Simulation summary

Task: estimate the r²SCAN result for Mg4In7Al (P-3m1).
Answer: bulk modulus 46 GPa

Q: What does r²SCAN give for tetragonal La2RhPt3Al4 (P-4m2)?
A: The bulk modulus is 127 GPa.